DFT results

Within DFT (r2SCAN), Sc_{Hf}-Cu_{i} in baddeleyite-type hafnium dioxide is found to have a metastable (0/−1) level relative to the valence band maximum of 4.33 eV and a metastable (−1/−2) level relative to the valence band maximum of 4.05 eV. Within hybrid DFT (HSE06), Ge_{La}-N_{O} in A-type lanthanum(III) oxide (remark: Ge_La–N_O(+5) may not be converged) is found to have a metastable (+5/+4) level relative to the valence band maximum of 1.55 eV and a metastable (+5/+4) level's depth below the conduction band minimum of 3.75 eV. Nb on Zr's site next to a vacancy of Zr in monoclinic ZrO2 (P21/c) was studied in DFT (r2SCAN), where its metastable (−1/−2) level relative to the valence band maximum equals 0.98 eV and its metastable (−2/−3) level relative to the valence band maximum equals 0.78 eV. F on C's site next to Ge on Si's site in 4H-SiC (P63mc) was studied in hybrid DFT (HSE06), where its metastable (+3/+2) level relative to the valence band maximum equals 1.03 eV, its metastable (+3/+2) level's depth below the conduction band minimum equals 2.12 eV, its metastable (+2/+1) level relative to the valence band maximum equals 0.82 eV and its metastable (+2/+1) level's depth below the conduction band minimum equals 2.32 eV.